An ordered monolayer of the thiol C6HF5S (R-SH → RS* + H*, R = pentafluorophenyl, H* on a surface anion) on clean rutile TiO₂(110) slab (Γ = 2.09 molecules nm⁻², 2/cell) was studied in rev-vdW-DF2 (remark: this kind of calculation missed its lab check; sensitive to the slab's thickness; such tilts were far too large), where its average tail tilt angle from the surface normal equals 66 degrees.
An ordered monolayer of the phosphonic acid C4H11O3P (R-PO(OH)2 → RPO3H* + ½ H2, R = butyl) on clean Nb(110) single-crystal surface (Γ = 3.72 molecules nm⁻², 2/cell) was studied in rev-vdW-DF2 (remark: this kind of calculation missed its lab check; such tilts were far too large), where its average tail tilt angle from the surface normal equals 46 degrees.
An ordered monolayer of the carboxylic acid C7HF5O2 (R-COOH → RCOO* + ½ H2, R = pentafluorophenyl) on bare Co(0001) (3.81 molecules per nm², 2 per cell) was studied in rev-vdW-DF2 (remark: this kind of calculation missed its lab check; such tilts were far too large), where its average tail tilt angle from the surface normal equals 2.5 degrees.
An ordered monolayer of the phosphonic acid C4H11O3P (R-PO(OH)2 → RPO3H* + H*, R = butyl, H* on a surface anion) on clean rutile SnO₂(110) slab (Γ = 3.11 molecules nm⁻², 2/cell) was studied in rev-vdW-DF2 (remark: this kind of calculation missed its lab check; sensitive to the slab's thickness; such tilts were far too large; a proton has passed between the heads, so the equation gives their average form), where its average tail tilt angle from the surface normal equals 63 degrees.
Within rev-vdW-DF2, an ordered monolayer of the thiol C18H38S (R-SH → RS* + ½ H2, R = octadecyl) on clean Ti(0001) single-crystal surface (Γ = 3.85 molecules nm⁻², 2/cell) (remark: this kind of calculation missed its lab check; r2SCAN+rVV10's magnetism here may be an artefact; such tilts were far too large; without spin, though the layer may be magnetic) is found to have an average tail tilt angle from the surface normal of 50 degrees.
An ordered monolayer of the phosphonic acid C11H26NO3P (R-PO(OH)2 → RPO3H* + ½ H2, R = 11-aminoundecyl) on clean Mo(110) single-crystal surface (Γ = 4.09 molecules nm⁻², 2/cell) was studied in rev-vdW-DF2 (remark: this kind of calculation missed its lab check; such tilts were far too large), where its average tail tilt angle from the surface normal equals 43 degrees.
An ordered monolayer of the amine C12H27N (R-NH2 → RNH2*, R = dodecyl) on bare CoSi2(111), ending in a Si-Co-Si trilayer (Γ = 3.28 molecules nm⁻², 2/cell) was studied in rev-vdW-DF2 (remark: this kind of calculation missed its lab check; such tilts were far too large), where its average tail tilt angle from the surface normal equals 55 degrees.
An ordered monolayer of the carboxylic acid C12H25NO2 (R-COOH → RCOO* + ½ H2, R = 11-aminoundecyl) on clean Ni(111) single-crystal surface (Γ = 5.5 molecules nm⁻², 2/cell) was studied in rev-vdW-DF2 (remark: this kind of calculation missed its lab check; such tilts were far too large), where its average tail tilt angle from the surface normal equals 22 degrees.
An ordered monolayer of the aminosilane C14H16F17NSi (O-H* + R-SiMe2(NMe2) → O-SiMe2R* + HNMe2, R = 1H,1H,2H,2H-perfluorodecyl) on hydroxylated monoclinic HfO₂(001) with 7.6 bridging OH per nm² (Γ = 2.53 molecules nm⁻², 2/cell) was studied in rev-vdW-DF2 (remark: this kind of calculation missed its lab check; such tilts were far too large), where its average tail tilt angle from the surface normal equals 41.5 degrees.
An ordered monolayer of C6H6O (R-OH → RO* + H*, R = phenyl, H* on a surface anion) on bare GaN(10-10) (2.43 molecules per nm², 2 per cell) was studied in rev-vdW-DF2 (remark: this kind of calculation missed its lab check; such tilts were far too large), where its average tail tilt angle from the surface normal equals 66 degrees.
Within rev-vdW-DF2, an ordered monolayer of the carboxylic acid C11H5F17O2 (R-COOH → RCOO* + H*, R = 1H,1H,2H,2H-perfluorodecyl, H* on a surface anion) on unpassivated (0001) face of hexagonal La₂O₃ (Γ = 2.99 molecules nm⁻², 2/cell) (remark: this kind of calculation missed its lab check; such tilts were far too large; includes a rearrangement of the surface) is found to have an average tail tilt angle from the surface normal of 42.5 degrees.
An ordered monolayer of the thiol C18H38S (R-SH → RS* + ½ H2, R = octadecyl) on adsorbate-free ZrN(100) (Γ = 3.82 molecules nm⁻², 2/cell) was studied in rev-vdW-DF2 (remark: this kind of calculation missed its lab check; such tilts were far too large), where its average tail tilt angle from the surface normal equals 49 degrees.
An ordered monolayer of the carboxylic acid C8H8O2 (R-COOH → RCOO* + ½ H2, R = benzyl) on adsorbate-free TiN(100) (Γ = 3.2 molecules nm⁻², 2/cell) was studied in rev-vdW-DF2 (remark: this kind of calculation missed its lab check; such tilts were far too large), where its average tail tilt angle from the surface normal equals 69.5 degrees.
Within rev-vdW-DF2, an ordered monolayer of the amine C10H6F17N (R-NH2 → RNH2*, R = 1H,1H,2H,2H-perfluorodecyl) on adsorbate-free NiAl(110) (Γ = 3.46 molecules nm⁻², 2/cell) (remark: this kind of calculation missed its lab check; such tilts were far too large) is found to have an average tail tilt angle from the surface normal of 33 degrees.
Within rev-vdW-DF2, an ordered monolayer of the alcohol C18H38O (R-OH → RO* + ½ H2, R = octadecyl) on clean Al(111) single-crystal surface (Γ = 4.15 molecules nm⁻², 2/cell) (remark: this kind of calculation missed its lab check; such tilts were far too large) is found to have an average tail tilt angle from the surface normal of 42.5 degrees.
An ordered monolayer of the phosphonic acid C8H19O3P (R-PO(OH)2 → RPO3H* + ½ H2, R = octyl) on bare Cu(110) (3.19 molecules per nm², 2 per cell) was studied in rev-vdW-DF2 (remark: this kind of calculation missed its lab check; such tilts were far too large), where its average tail tilt angle from the surface normal equals 56.5 degrees.